DFT results

We ran r²SCAN+rVV10 on antipolar Pbca Hf0.5Zr0.5O2 co-doped with 6.25% Al on the cation sublattice and 3.12% Cl on the anion sublattice (zero stress, one Hf15Zr15Al2O62Cl2 special quasirandom structure (SQS)) and found that its effective coordination number of O is 3.3, its average bond length of O is 2.116 angstrom, its effective coordination number of Cl is 2.6 and its average bond length of Cl is 2.453 angstrom.